atomic F adsorbed on Si-terminated hexagonal MoSi2(10-11)
functional: rev-vdW-DF2
remark: this method missed its lab check on binding energies
harmonic free energy of adsorption at 10 Pa (200 °C): -4.10 eV
harmonic free energy of adsorption at 10 Pa (300 °C): -3.89 eV
harmonic free energy of adsorption at 10 Pa (400 °C): -3.68 eV

cyclo[CH2CH2CH2CH2CH2CH2] adsorbed on Si-terminated TiSi(210) (axes b < c < a)
functional: r2SCAN+rVV10//rev-vdW-DF2
remark: the same calculation in rev-vdW-DF2 missed its lab check on binding energies
harmonic free energy of adsorption at 10 Pa (200 °C): 0.52 eV
harmonic free energy of adsorption at 10 Pa (300 °C): 0.75 eV
harmonic free energy of adsorption at 10 Pa (400 °C): 0.97 eV

SiI₃N(C(CH₃)(NCH₃))(CH₃) adsorbed on Ni/Si-terminated NiSi(111)
functional: optB88-vdW//rev-vdW-DF2
remark: the same calculation in rev-vdW-DF2 missed its lab check on binding energies; a lower, chelated state may have been missed; some starts fell apart, so it may be short-lived
harmonic free energy of adsorption at 10 Pa (200 °C): 0.31 eV
harmonic free energy of adsorption at 10 Pa (300 °C): 0.65 eV
harmonic free energy of adsorption at 10 Pa (400 °C): 1.00 eV

WO2I adsorbed on W(110)
functional: rev-vdW-DF2
remark: this method missed its lab check on binding energies; some starts fell apart, so it may be short-lived
harmonic free energy of adsorption at 10 Pa (200 °C): -3.96 eV
harmonic free energy of adsorption at 10 Pa (300 °C): -3.66 eV
harmonic free energy of adsorption at 10 Pa (400 °C): -3.36 eV

CH₃I adsorbed on the Al/Ir termination of IrAl(110)
functional: rev-vdW-DF2
remark: this method missed its lab check on binding energies
harmonic free energy of adsorption at 10 Pa (200 °C): 0.22 eV
harmonic free energy of adsorption at 10 Pa (300 °C): 0.44 eV
harmonic free energy of adsorption at 10 Pa (400 °C): 0.66 eV

Al(CH3)ClF adsorbed on Al-terminated γ-TiAl(110)
functional: RPBE//rev-vdW-DF2
remark: the same calculation in rev-vdW-DF2 missed its lab check on binding energies
harmonic free energy of adsorption at 10 Pa (200 °C): 0.22 eV
harmonic free energy of adsorption at 10 Pa (300 °C): 0.49 eV
harmonic free energy of adsorption at 10 Pa (400 °C): 0.76 eV

surface-bound SiHBr₃ on silicon-terminated C54-TiSi₂(111)
functional: r2SCAN+rVV10//rev-vdW-DF2
remark: the same calculation in rev-vdW-DF2 missed its lab check on binding energies; some starts fell apart, so it may be short-lived
harmonic free energy of adsorption at 10 Pa (200 °C): 0.83 eV
harmonic free energy of adsorption at 10 Pa (300 °C): 1.08 eV
harmonic free energy of adsorption at 10 Pa (400 °C): 1.33 eV

cod adsorbed on Rh(211), cod: 1,5-cyclooctadiene
functional: optB88-vdW//rev-vdW-DF2
remark: the same calculation in rev-vdW-DF2 missed its lab check on binding energies
harmonic free energy of adsorption at 10 Pa (200 °C): -1.32 eV
harmonic free energy of adsorption at 10 Pa (300 °C): -1.03 eV
harmonic free energy of adsorption at 10 Pa (400 °C): -0.74 eV